Calculated properties

According to PBE, Hg substituting for Ga (Hg_Ga) in AlGaO3 (space group R-3, #148) (substitution level 1/8) has a net spin magnetic moment per cell of 1 Bohr magnetons and a largest single-site spin moment (m_max) of 0.136 Bohr magnetons. At the HSE06@PBE level, a neutral vacancy on the O sublattice (V_O) (site 2 of 2) in ordered Hf0.5Zr0.5SiO4 (space group I-4m2, #119) (supercell size: 36 atoms) shows a theoretical largest energy gap near the Fermi level of 4.350 eV and a theoretical energy separation between the highest filled and lowest empty states of 4.350 eV. According to PBE, an atomically thin sheet of HfSSe (space group P3m1, #156) (1-layer-thick film) has an ionisation energy of 5.73 eV. According to PBEsol, a (001)-oriented surface of barium orthotitanate (space group I4/mmm, #139) (13.5 Å thick) has an electron affinity χ of 1.47 eV. Experimentally, Ni (Fm-3m) has a mean surface energy of 2.28 J/m² (solid-vapor surface). According to revPBE, a (111)-oriented surface of face-centered cubic nickel (5.9 Å thick) (remark: doubtful: it includes the strain energy of another functional's geometry) has a surface energy γ of 1.68 J m⁻². As measured, CsCl (Pm-3m) has an ionisation energy of 7.71 eV (photoelectric threshold). At the HSE06@PBE level, a (001)-oriented surface of rock-salt cesium chloride (space group Fm-3m, #225) (6.9 Å thick) shows an ionisation energy of 6.77 eV. According to PET-MAD-S 1.6 (machine-learned potential), Al5In2AsSb4P2 (space group Cm, #8) has a heat of formation of -0.35 eV atom⁻¹. At the LDA level, a (110)-oriented surface of BC8 silicon (11.8 Å film with H-terminated surfaces) shows an ionisation energy of 4.49 eV.